Calculated properties

A surface Cu atom (bonded to 9 Cu, and to Ti of the adsorbate; level with the adsorbate-free surface's top heavy atom; one of 3 alike) beside the adsorbed product of the step Ti(NMe2)4 → Ti(NMe2)3* + NMe2* on bare Cu(111) (coverage 1.14 per nm²) was studied in r2SCAN on r2SCAN+rVV10 geometries (remark: the product may have lower forms), where its Bader charge of Cu (ground state) equals -0.11 e, its Bader charge of Cu (with the core hole, counting its charge) equals 0.37 e and its range of the initial-state Cu 2p3/2 shifts over the like atoms (highest less lowest) equals 0.43 eV.